Simulation summary

Au4Al(101) (I4/m), d_slab = 11.6 Å by GGA-PBEsol => DOS within ~0.2 eV of E_F 0.312 states/eV per atom
HfCu2 (P6/mmm) by GGA-PBEsol => DOS within ~0.2 eV of E_F 0.481 states/eV per atom, ⟨v_F⟩ 4.557 10⁵ m/s
In2Se(0001) (P63/mmc), d_slab = 11.3 Å by r2SCAN+SOC => DOS within ~0.2 eV of E_F 0.270 states/eV per atom
V4Pt (R-3m) by TASK => DOS within ~0.2 eV of E_F 0.869 states/eV per atom
ScFeSi(100) (I4/mmm), d_slab = 7.7 Å by HSE => DOS within ~0.2 eV of E_F 0.319 states/eV per atom, spin polarization near the Fermi level -25.85 %, maximum local spin moment 2.571 Bohr magnetons
V4GaGeC2 (P-6m2) by LDA => DOS within ~0.2 eV of E_F 0.562 states/eV per atom
PtAgBi6(11-20) (R-3), d_slab = 3.5 Å by HSE => DOS within ~0.2 eV of E_F 0.301 states/eV per atom
UPt (R-3m) by mBEEF => DOS within ~0.2 eV of E_F 2.165 states/eV per atom, ⟨v_F⟩ 2.252 10⁵ m/s, spin polarization near the Fermi level 18.08 %, maximum local spin moment 0.448 Bohr magnetons